DFT results

r²SCAN run on ruthenium germanide (Ru2Ge3) [#116], substitutional Fe impurity at the Ge site (5-fold site), 1/24 substitution finished: lattice constant a = 5.744 Å, lattice constant c = 9.238 Å, mean distance from the doped site to its 2 nearest neighbours = 2.451 Å, change in volume per atom = -0.151 %
r²SCAN run on YSc4N5 [C2/m] finished: lattice constant a = 10.77 Å, lattice constant b = 3.246 Å, lattice constant c = 7.967 Å, density = 4.639 g/cm³, mean distance to the nearest neighbour = 2.236 Å, β of the conventional cell = 119.5 °
r²SCAN run on TaNbCAs [#186], substitutional Ti impurity at the Ta site, 1/8 substitution finished: lattice constant a = 3.332 Å, lattice constant c = 11.84 Å, mean distance from the doped site to its 3 nearest neighbours = 2.194 Å, change in volume per atom = -0.461 %
GGA-PBEsol run on intermetallic Co5Al [#189] finished: lattice constant a = 4.299 Å, lattice constant c = 4.028 Å, density = 8.286 g/cm³, mean distance to the nearest neighbour = 2.465 Å, shortest distance between two atoms = 2.460 Å